Simulation summary

r2SCAN meta-GGA run on Y6Si2PTe3 [C2/m] finished: minimum first-shell distance around Si = 2.840 angstrom, first-shell Si bond distance (max.) = 2.893 angstrom